r2SCAN+rVV10 gives a free-standing (112) film of 8 cation layers cut from tetragonal (P42/nmc) Hf0.5Zr0.5O2 (indexed on a 3.6 × 3.6 × 5.2 Å cell, Hf and Zr in alternate planes, 1×2 cell, bare) (remark: not checked against measurements; the film left that phase as it relaxed, and what it became depends on the search) an excess stress per surface in the direction of the 5.06 Å cell edge (positive values tensile) of -2.81 N/m, an excess stress per surface transverse to the 5.06 Å cell edge (positive values tensile) of -0.31 N/m and a magnitude of the excess shear stress per face along the 5.06 Å cell edge of 0.01 N/m.
r2SCAN+rVV10 predicts that a free-standing (101) slab of polar orthorhombic (Pca21) ZrO2 with 8 cation layers ([001] polar axis, chlorine replacing oxygen 2 for 1, 1 O replaced per 37 Å² on each face, face polarity from the unrelaxed cut) (remark: not checked against measurements; the film left that phase as it relaxed, and what it became depends on the search) has an excess stress per surface in the direction of the 5.06 Å cell edge (positive values tensile) of -2.26 N/m, an excess stress per surface transverse to the 5.06 Å cell edge (positive values tensile) of 0.59 N/m and a magnitude of the excess shear stress per face along the 5.06 Å cell edge of 0.03 N/m.